Simulation summary

crystal  symmetry  system  method  superconducting transition temperature at a doping of 0.05 holes per atom [K]  superconducting critical temperature Tc at a hole doping of 0.05 per atom (anisotropic theory) [K]  e-ph coupling parameter with 0.05 electrons removed per atom  logarithmically averaged phonon frequency ωln for hole doping of 0.05 per atom [meV]
rhombohedral Ba3Sr2In2Se6  R-3m  carriers: holes, per-atom: 0.05  DFT (PBEsol)  4.7  4.6  1.13  4.8